{"formula": "gas-phase dissociative ionization e⁻ + Ti(CH2tBu)Cl3 → TiCl3⁺ + CH2tBu + 2 e⁻", "xc": "r²SCAN-D4//ωB97X-D3(BJ)", "remark": "not checked against measurements", "thermochemical threshold energy at 0 K [eV]": 10.86}
{"formula": "gas-phase dissociative ionization e⁻ + InMe2Ph → InMe2⁺ + Ph + 2 e⁻", "xc": "CCSD(T)//ωB97X-D3(BJ)", "remark": "not checked against measurements", "thermochemical threshold energy at 0 K [eV]": 9.12}
{"formula": "gas-phase dissociative electron attachment e⁻ + MnCp(CO)(PF3) → Mn(CO)(PF3) + Cp⁻", "xc": "r²SCAN-D4//ωB97X-D3(BJ)", "remark": "not checked against measurements; a ground state's spin is unsure", "thermochemical threshold energy at 0 K [eV]": 2.08}
{"formula": "the gas-phase dissociative ionization e⁻ + Se(OH)(OtBu) → Se(OH)⁺ + OtBu + 2 e⁻", "xc": "r²SCAN-D4//ωB97X-D3(BJ)", "remark": "not checked against measurements", "thermochemical threshold energy at 0 K [eV]": 11.45}
{"formula": "the gas-phase dissociative ionization e⁻ + FeCpMe(CO)2 → FeCpMe(CO)⁺ + CO + 2 e⁻", "xc": "PBE0-D3(BJ)//ωB97X-D3(BJ)", "remark": "not checked against measurements; a ground state's spin is unsure", "thermochemical threshold energy at 0 K [eV]": 8.37}
{"formula": "gas-phase dissociative ionization e⁻ + Pt(MeCp)Me2(NH2) → Pt(MeCp)Me(NH2) + CH3⁺ + 2 e⁻", "xc": "B2GP-PLYP-D3(BJ)//ωB97X-D3(BJ)", "remark": "not checked against measurements", "thermochemical threshold energy at 0 K [eV]": 11.71}
{"formula": "Cl⁻ formation from gaseous TeCl(NiPr2) by electron-induced ion-pair dissociation, leaving Te(NiPr2)⁺", "xc": "PBE0-D3(BJ)//ωB97X-D3(BJ)", "remark": "not checked against measurements; a ground state's spin is unsure", "thermochemical threshold energy at 0 K [eV]": 6.33}
{"formula": "gas-phase dissociative ionization e⁻ + Co(CO)(NO)(PMe3) → Co(NO)(PMe3)⁺ + CO + 2 e⁻", "xc": "PBE0-D3(BJ)//ωB97X-D3(BJ)", "remark": "not checked against measurements; a ground state's spin is unsure", "thermochemical threshold energy at 0 K [eV]": 7.46}
{"formula": "gas-phase ion-pair formation e⁻ + BMe2(hfac) → BMe2⁺ + hfac⁻ + e⁻", "case": "hfac: hexafluoroacetylacetonato", "xc": "ωB97M-V//ωB97X-D3(BJ)", "remark": "not checked against measurements", "thermochemical threshold energy at 0 K [eV]": 7.54}
{"formula": "electron-impact fragmentation of La(NCO)3 gas into the positive ion La(NCO)2⁺ and the negative ion NCO⁻", "xc": "B2GP-PLYP-D3(BJ)//ωB97X-D3(BJ)", "remark": "not checked against measurements", "thermochemical threshold energy at 0 K [eV]": 7.49}
{"formula": "the gas-phase dissociative electron attachment e⁻ + TiH(NHMe)3 → Ti(NHMe)3⁻ + H", "xc": "CCSD(T)//ωB97X-D3(BJ)", "remark": "not checked against measurements; a ground state's spin is unsure", "thermochemical threshold energy at 0 K [eV]": 3.02}
{"formula": "the gas-phase dissociative ionization e⁻ + AlCl2(OPh) → AlCl2⁺ + OPh + 2 e⁻", "xc": "CCSD(T)//ωB97X-D3(BJ)", "remark": "not checked against measurements", "thermochemical threshold energy at 0 K [eV]": 12.04}
{"formula": "gas-phase dissociative electron attachment e⁻ + ScCl2(NHtBu) → ScCl2 + NHtBu⁻", "xc": "r²SCAN-D4//ωB97X-D3(BJ)", "remark": "not checked against measurements", "thermochemical threshold energy at 0 K [eV]": 3.49}
{"formula": "WCl2Br2⁻ + Br dissociation channel of electron attachment to an isolated WCl2Br3 molecule", "xc": "CCSD(T)//ωB97X-D3(BJ)", "remark": "not checked against measurements; some of this molecule's thresholds have a large triples correction", "thermochemical threshold energy at 0 K [eV]": -0.28}
{"formula": "gas-phase dissociative ionization e⁻ + Ti(GeH3)(NMe2)3 → Ti(GeH3)(NMe2)2⁺ + NMe2 + 2 e⁻", "xc": "B2GP-PLYP-D3(BJ)//ωB97X-D3(BJ)", "remark": "not checked against measurements; a ground state's spin is unsure", "thermochemical threshold energy at 0 K [eV]": 9.95}
{"formula": "gas-phase dissociative electron attachment e⁻ + CrO2(NEtMe)2 → CrO(NEtMe)2⁻ + O", "xc": "r²SCAN-D4//ωB97X-D3(BJ)", "remark": "not checked against measurements; the double hybrid and the other functionals disagree", "thermochemical threshold energy at 0 K [eV]": 4.65}